V substituting for Nb (next to 2 Mo, 4 Nb and 8 Ti) in Ti5Nb5Mo2 in C2/m (6.67% V) was studied in BLYP, where its density of states N(E) averaged over approximately EF ± 0.4 eV equals 1.463 states/eV per atom.
Within DFT (r2SCAN), a substitutional thallium impurity at the aluminum site in AuAl in Pnma (with 6.25% thallium) is found to have a density of states N(E) averaged over approximately EF ± 0.4 eV of 0.237 states/eV per atom.
Sb substituting for Se (site 4 of 5) in Mo3VS3Se5 in P3m1 (1 in 15) was studied in HSE06+D3(BJ), where its density of states N(E) averaged over approximately EF ± 0.4 eV equals 0.156 states/eV per atom and its max. atomic spin moment ms equals 1.189 μB.
Within DFT (PBEsol), KEuSiS4 in P21/m is found to have a density of states N(E) averaged over approximately EF ± 0.4 eV of 1.195 states/eV per atom, a spin polarization near the Fermi level of 88.55 % and a max. atomic spin moment ms of 6.471 μB.
A substitutional chromium impurity at the tin site in NiAs-type PtSn in P63/mmc (sublattice concentration 1/16) was studied in DFT (PBEsol), where its density of states N(E) averaged over approximately EF ± 0.4 eV equals 0.410 states/eV per atom, its spin polarization near the Fermi level equals 10.40 %, its M_tot per cell equals 3.841 μB and its max. atomic spin moment ms equals 3.461 μB.
A neutral Y interstitial in CaYZn4 in Immm (24-atom cell) was studied in r2SCAN+rVV10+SOC, where its density of states N(E) averaged over approximately EF ± 0.4 eV equals 0.569 states/eV per atom.
Within MGGAC, a neutral H interstitial in La3Bi2Te in Immm (30-atom cell) is found to have a density of states N(E) averaged over approximately EF ± 0.4 eV of 0.350 states/eV per atom.
A substitutional phosphorus impurity at the antimony site (site 5 of 5) in ordered GaAs0.375Sb0.625 in P1 (sublattice concentration 1/10) was studied in hybrid DFT (HSE06), where its density of states N(E) averaged over approximately EF ± 0.4 eV equals 0.018 states/eV per atom.
A substitutional aluminum impurity at the titanium site (3-fold site) in Ti8C5 in R-3m (sublattice concentration 1/16) was studied in HSE12, where its density of states N(E) averaged over approximately EF ± 0.4 eV equals 0.284 states/eV per atom.
Within DFT-LDA, Ir5Al in Cmmm is found to have a density of states N(E) averaged over approximately EF ± 0.4 eV of 0.868 states/eV per atom.
Within DFT (PBEsol), Be2SnPbSb4 in I-4 is found to have a density of states N(E) averaged over approximately EF ± 0.4 eV of 0.139 states/eV per atom and a formation energy referenced to the I-42d phases of BeSnSb2 and BePbSb2 of 0.816 meV per atom.
A neutral missing barium atom in BaCuAs in P63/mmc (24 atoms/cell) was studied in HSE12s (remark: doubtful), where its density of states N(E) averaged over approximately EF ± 0.4 eV equals 0.283 states/eV per atom.
A neutral Nb-on-Ti antisite (next to 6 Nb and 8 Ti) in TiNb in I4/mmm (32-atom cell) was studied in r2SCAN+D3(BJ), where its density of states N(E) averaged over approximately EF ± 0.4 eV equals 1.531 states/eV per atom.
A substitutional zinc impurity at the silver site in Y2CrAgC in P4/mmm (sublattice concentration 1/6) was studied in DFT (r2SCAN), where its density of states N(E) averaged over approximately EF ± 0.4 eV equals 0.398 states/eV per atom, its spin polarization near the Fermi level equals -5.61 %, its M_tot per cell equals 15.32 μB and its max. atomic spin moment ms equals 2.514 μB.
Within BLYP, a substitutional iron impurity at the aluminum site (site 1 of 7) in Co3Ni4Al7 in P4mm (with 14.3% iron) is found to have a density of states N(E) averaged over approximately EF ± 0.4 eV of 0.655 states/eV per atom, a spin polarization near the Fermi level of -23.62 %, a M_tot per cell of 3.986 μB and a max. atomic spin moment ms of 2.852 μB.
La4RhO7 in C2/m was studied in optPBE-vdW, where its density of states N(E) averaged over approximately EF ± 0.4 eV equals 0.329 states/eV per atom.